First-principles data

compound, case, method, remark, mean ICOHP of the intact back bonds to Al before the modification (surface Al bonded to 1 S of the added atoms) [eV], mean ICOHP of the intact back bonds to Al after the modification (surface Al bonded to 1 S of the added atoms) [eV]
"aluminum (100) surface, bare before adsorption, with 3.1 × 10¹⁴ S atoms/cm² adsorbed", 1.27 nm² cell, r²SCAN+rVV10, "a rebuilt layer, which a real surface needn't reach; from a provisional projection", -2.06, -1.74